First-principles data

In3Al2N2As3 [R3m] | MACE-MPA-0 (machine-learned potential) | volume per atom 21.3 A^3/atom
Ba2AgAu4Sb3 [P-4m2], +2.25% uniaxial strain along [110] | DFT (r2SCAN) | mean transverse strain ε_trans -0.846 %
SnC [P63mc], -0.8% uniaxial strain along [11-20] | DFT-PBEsol | calculated band gap 0.87 eV
SrCd2Pt [Cmcm] | DFT (LDA) | volume per atom 22.2 A^3/atom